Calculated properties

[GGA-PBE] Fe3Co3NiPd2 (P31m) (remark: doubtful: it includes the strain energy of another functional's geometry): ΔEf = 0.09 eV per atom